Computed values

According to DFT (r2SCAN), FeCoPd4 (P4/mmm) has a reflectivity (450 nm) of 61 %, a reflectivity (550 nm) of 66 %, a reflectivity (633 nm) of 67 % and a reflectivity (650 nm) of 67 %. According to r²SCAN+rVV10, monoclinic La4AsSeS2 (P2/m) has a reflectivity (450 nm) of 24 %, a reflectivity (550 nm) of 15 %, a reflectivity (633 nm) of 9 % and a reflectivity (650 nm) of 12 %. At the r²SCAN+rVV10 level, tetragonal Bi4AlSr4 (P42/nmc) shows a reflectivity (450 nm) of 37 %, a reflectivity (550 nm) of 33 %, a reflectivity (633 nm) of 30 % and a reflectivity (650 nm) of 30 %. According to r²SCAN+rVV10, alpha-AuSe (C2/m) has a reflectivity (450 nm) of 37 %, a reflectivity (550 nm) of 40 %, a reflectivity (633 nm) of 42 % and a reflectivity (650 nm) of 44 %. According to DFT (r2SCAN), hexagonal NiCo3 (P-6m2) has a reflectivity (450 nm) of 69 %, a reflectivity (550 nm) of 68 %, a reflectivity (633 nm) of 66 % and a reflectivity (650 nm) of 66 %. According to DFT (r2SCAN), monoclinic NiY5S4 (C2/m) has a reflectivity (450 nm) of 26 %, a reflectivity (550 nm) of 35 %, a reflectivity (633 nm) of 45 % and a reflectivity (650 nm) of 46 %. At the DFT (r2SCAN) level, tetragonal MoZrHf (I4mm) shows a reflectivity (450 nm) of 51 %, a reflectivity (550 nm) of 49 %, a reflectivity (633 nm) of 48 % and a reflectivity (650 nm) of 50 %. At the DFT (r2SCAN) level, orthorhombic Pd2ZrSc (Cmcm) shows a reflectivity (450 nm) of 37 %, a reflectivity (550 nm) of 44 %, a reflectivity (633 nm) of 58 % and a reflectivity (650 nm) of 58 %. At the DFT (r2SCAN) level, tetragonal In5CuCa (P4/mmm) shows a reflectivity (450 nm) of 72 %, a reflectivity (550 nm) of 78 %, a reflectivity (633 nm) of 78 % and a reflectivity (650 nm) of 78 %. At the DFT (r2SCAN) level, monoclinic Zn2Ba3Si2 (C2/m) shows a reflectivity (450 nm) of 39 %, a reflectivity (550 nm) of 44 %, a reflectivity (633 nm) of 43 % and a reflectivity (650 nm) of 43 %. According to DFT (r2SCAN), BaMgAuGa2 (Imm2) has a reflectivity (450 nm) of 57 %, a reflectivity (550 nm) of 62 %, a reflectivity (633 nm) of 57 % and a reflectivity (650 nm) of 54 %. At the DFT (r2SCAN) level, Sc2NiOs3 (R-3m) shows a reflectivity (450 nm) of 62 %, a reflectivity (550 nm) of 65 %, a reflectivity (633 nm) of 64 % and a reflectivity (650 nm) of 65 %. According to DFT (r2SCAN), orthorhombic CuTa (Pmmn) has a reflectivity (450 nm) of 56 %, a reflectivity (550 nm) of 52 %, a reflectivity (633 nm) of 54 % and a reflectivity (650 nm) of 54 %. At the DFT (r2SCAN) level, orthorhombic NiGeSe (Pca21) shows a reflectivity (450 nm) of 54 %, a reflectivity (550 nm) of 58 %, a reflectivity (633 nm) of 58 % and a reflectivity (650 nm) of 58 %. According to DFT (r2SCAN), AgInGa2 (P21/m) has a reflectivity (450 nm) of 78 %, a reflectivity (550 nm) of 77 %, a reflectivity (633 nm) of 75 % and a reflectivity (650 nm) of 75 %. At the DFT (r2SCAN) level, cubic SnNb6Ta (Pm-3) shows a reflectivity (450 nm) of 58 %, a reflectivity (550 nm) of 60 %, a reflectivity (633 nm) of 61 % and a reflectivity (650 nm) of 61 %.